DFT results

Q: What does LAK on r2SCAN geometries give for an In atom (bonded to 6 O; 2.73 Å from the defect) at interstitial H (charge +1; as a hydroxyl; nearest metals Ga at 2.4 Å, Zn at 2.6 Å, Ga at 2.6 Å, In at 2.7 Å and In at 2.7 Å) in a-InGaZnO₄ model prepared by cooling at 270 K/ps (remark: such values missed their lab check, which had only other elements; a learned potential made the glass; the sign means little, as η is near 1)?
A: The ¹¹⁵In nuclear quadrupole coupling constant (C_Q) is -215 MHz.